Computed values

Within PBE, a Si dopant on a Ge site (Si_Ge) in LaAl2Ge2 (P-3m1) (site fraction 1/12) is found to have a substitutional energy of 0.13 eV.
Within r2SCAN, an As dopant on a Cd site (As_Cd) in Cu3Au-type Pt3Cd (site fraction 1/8) is found to have a substitutional energy of 0.64 eV.
Within r2SCAN, a Ni dopant on a Ga site (Ni_Ga) in ordered Al0.25Ga0.75P (P-43m) (site fraction 1/12) is found to have a substitutional energy of 1.88 eV.
Within r2SCAN, Sn substituting for Al (site 4 of 4) in MgZnAl4O8 (P1) (1 in 8) (remark: doubtful: it includes the strain energy of another functional's geometry) is found to have a substitutional energy of 5.18 eV.
A substitutional Ca dopant (Ca_Sr) in face-centered cubic strontium (site fraction 1/27) was studied in LDA (remark: doubtful: it includes the strain energy of another functional's geometry), where its substitutional energy equals 0.06 eV.
A Bi dopant on a Si site (Bi_Si) (next to 3 Ni and 6 Pd) in Pd3Ni3GeSi2 (P3) (site fraction 1/6) was studied in PBE, where its substitutional energy equals 2.45 eV.
A Sc dopant on a W site (Sc_W) in ordered W0.5Mo0.5Se2 (P-3m1) (site fraction 1/6) was studied in LDA (remark: doubtful: it includes the strain energy of another functional's geometry), where its substitutional energy equals -0.37 eV.
Within AM05, a Mn dopant on a W site (Mn_W) in ordered W0.5Mo0.5GeSi (P4mm) (site fraction 1/4) (remark: doubtful: it includes the strain energy of another functional's geometry) is found to have a substitutional energy of 0.36 eV.
Within PW91, an Al dopant on a Si site (Al_Si) (site 1 of 3) in SnSi2Ge3 (P2) (site fraction 1/8) (remark: doubtful: it includes the strain energy of another functional's geometry) is found to have a substitutional energy of -0.06 eV.
P substituting for Se in MoVS3Se (P3m1) (1 in 4) was studied in SevenNet-0 (machine-learned potential) (remark: doubtful: it includes the strain energy of another functional's geometry), where its substitutional energy equals 0.54 eV.
Within PET-OMAD-S (machine-learned potential), Ga substituting for Zn in ZnO (F-43m) (1 in 16) is found to have a substitutional energy of -0.46 eV.
Within PBE, Ga substituting for Sn (next to 6 S) in Sn4S7Se (R3m) (1 in 8) is found to have a substitutional energy of 0.77 eV.
Within LDA, a P dopant on a Te site (P_Te) in MoSeTe (P-6m2) (site fraction 1/8) (remark: doubtful: it includes the strain energy of another functional's geometry) is found to have a substitutional energy of 0.29 eV.
Within PBE, a S dopant on a P site (S_P) in ordered SnAs0.75P0.25 (Pm-3m) (site fraction 1/4) (remark: doubtful) is found to have a substitutional energy of -0.90 eV.
Within PBE, Pb substituting for Cu in NaCuSe (P4/nmm) (1 in 8) (remark: doubtful: it includes the strain energy of another functional's geometry) is found to have a substitutional energy of 1.71 eV.
Al substituting for Hg in HgZn2S3 (P63mc) (1 in 6) was studied in PBE, where its substitutional energy equals -1.55 eV.
Within LDA, a Sb dopant on a Ge site (Sb_Ge) (site 2 of 3) in ordered Ge1.5Si1.5N4 (Pm) (site fraction 1/6) (remark: doubtful: it includes the strain energy of another functional's geometry) is found to have a substitutional energy of 4.51 eV.
A Sn dopant on an Al site (Sn_Al) (next to 8 Al, 3 Hf and 1 Nb) in HfNbAl6 (C2/m) (site fraction 1/18) was studied in PBE, where its substitutional energy equals 0.51 eV.
Within r2SCAN+rVV10, Ge substituting for Al (next to 1 As and 3 Sb) in Al3Sb2As (P3m1) (1 in 12) (remark: doubtful: it includes the strain energy of another functional's geometry) is found to have a substitutional energy of 1.47 eV.
Within PBEsol, a S dopant on a N site (S_N) (next to 1 Al, 1 In and 4 Sc) in ordered Al0.25Sc0.5In0.25N (I4/mmm) (site fraction 1/16) is found to have a substitutional energy of 1.79 eV.
Within vdW-DF-cx, an Ir dopant on a Rh site (Ir_Rh) in MgRh2O4 (I41/amd) (site fraction 1/8) is found to have a substitutional energy of 0.92 eV.
Within PBEsol, a Ni dopant on a Pd site (Ni_Pd) in Pt3Pd2 (C2/m) (site fraction 1/12) is found to have a substitutional energy of 0.05 eV.
Ge substituting for Ga (site 2 of 2) in InGa2AlAs4 (P1) (1 in 8) was studied in LDA (remark: doubtful), where its substitutional energy equals 1.23 eV.
A Pb dopant on an As site (Pb_As) (3-fold site) in RbLaAl2As2 (Pm) (site fraction 1/8) was studied in PBEsol (remark: doubtful: it includes the strain energy of another functional's geometry), where its substitutional energy equals 1.34 eV.
A Hg dopant on an Al site (Hg_Al) in NbRu2Al (Fm-3m) (site fraction 1/8) was studied in r2SCAN, where its substitutional energy equals 3.26 eV.
A Ga dopant on a Si site (Ga_Si) in SiGe11 (P3m1) (site fraction 1/4) was studied in PBE (remark: doubtful), where its substitutional energy equals 0.01 eV.
A P dopant on a S site (P_S) (next to 1 Mo and 2 Ti) in TiMo2TaS8 (Pmm2) (site fraction 1/32) was studied in r2SCAN+D3(BJ)-ATM (remark: doubtful: it includes the strain energy of another functional's geometry), where its substitutional energy equals 1.48 eV.
Within SevenNet-l3i5 (machine-learned potential), an In dopant on an Ag site (In_Ag) in Ti2Ag (I4/mmm) (site fraction 1/9) is found to have a substitutional energy of -0.16 eV.
Within PET-MAD-S 1.6 (machine-learned potential), a Bi dopant on a Sn site (Bi_Sn) in Sn2CSi (P-4m2) (site fraction 1/16) is found to have a substitutional energy of 1.08 eV.
Within PBE, a C dopant on a N site (C_N) (site 2 of 4) in α-silicon nitride (site fraction 1/16) is found to have a substitutional energy of 3.02 eV.
A Fe dopant on a Mn site (Fe_Mn) in manganese(II) sulfide (R-3m) (site fraction 1/14) was studied in PET-OMat-S (machine-learned potential), where its substitutional energy equals 0.72 eV.
Within PBEsol+D3(BJ), a Ge dopant on a Ga site (Ge_Ga) (next to 1 Ga and 3 Te) in ordered GaTe0.5Se0.5 (P63mc) (site fraction 1/16) (remark: doubtful: it includes the strain energy of another functional's geometry) is found to have a substitutional energy of 0.92 eV.